{"compound": "clean In0.5Ga0.5As(110)", "system": "etch step *Ga + *AsH2 + HBr(g) → *Ga-Br + AsH3(g) (HBr turning AsH2 into AsH3, with its Br going to Ga; once the site has reacted with 2 HBr), 1.46 nm² surface cell", "method": "r²SCAN+rVV10", "remark": "the alloy is an ordered stand-in", "Ga-Br distance at the transition state (a bond that the reaction forms) [Å]": 2.55, "As-H distance at the transition state (a bond that the reaction forms) [Å]": 1.79, "scissile Br–H bond length in the transition structure [Å]": 1.72, "scissile As–Ga bond length in the transition structure [Å]": 3.19, "scissile As–In bond length in the transition structure [Å]": 2.75}